Computed values

the gas-phase reaction SnH3(OEt) → SnH2 + EtOH
functional: transition-state theory on ωB97M-V//PBE0-D3(BJ)
remark: not checked against measurements
log10 of the high-pressure rate constant in s⁻¹ (200 °C): -8.8
log10 of the high-pressure rate constant in s⁻¹ (300 °C): -4.8
log10 of the high-pressure rate constant in s⁻¹ (400 °C): -2.1